crystal & symmetry & system & functional & remark & total magnetic moment per atom [μB per atom] & experiment \\
\hline
tetragonal MnFePdNi5 & P4/mmm & - & LDA & doubtful & 1.2 & - \\
orthorhombic Co3Au3InSn & Pmm2 & - & GGA-PBEsol & - & 0.6 & - \\
rhombohedral CaLa2VO6 & R-3 & - & PBE+U & - & 0.1 & - \\
TbAs & Fm-3m & -0.75% biaxial strain in the (001) plane & SCAN & - & 3.0 & - \\
monoclinic Ba2TiRuO6 & C2/m & - & GGA-PBE & - & 0.2 & - \\
tetragonal K2MnF4 & I4/mmm & +1.5% uniaxial strain along [110] & r²SCAN & - & 0.0 & - \\
rutile MnF2 & P42/mnm & on the lattice of FeF2 & GGA-PBE & - & 0.0 & - \\
hexagonal MoReTe4 & P-6m2 & at 2 GPa & LDA & - & 0.1 & - \\
orthorhombic YVO3 & Imma & -1% uniaxial strain along [010] & GGA-PBEsol & - & 0.4 & - \\
hexagonal HfVS4 & P-6m2 & spins alternating (0001) planes & PBE+D3(BJ) & - & 0.0 & - \\
YScV2O6 & P-3m1 & spins ferromagnetic & GGA-PBEsol & - & 0.3 & - \\
monoclinic FeOCl & P2/c & +1% uniaxial strain along [100] & PBE+U & - & 0.0 & - \\
orthorhombic Cu2MnSn & Cmcm & -2.25% biaxial strain in the (100) plane, other dimensions held & GGA-PBEsol & - & 0.8 & unstrained Cu2MnSn (L2_1, Fm-3m): saturation moment per atom = 1.03 μB \\
monoclinic K2Ni3Se4O12 & C2/m & - & PBE+U & - & 0.1 & - \\
trigonal VSSe & P3m1 & - & LDA & doubtful & 0.0 & - \\
Pb3SnRu2O9 & P4/mmm & +2% biaxial strain in the (100) plane & GGA-PBEsol & - & 0.2 & - \\